Hg3SeTe2 (I-4m2), at 6 GPa | r²SCAN (remark: without LO-TO splitting) | top optical phonon: 177 cm⁻¹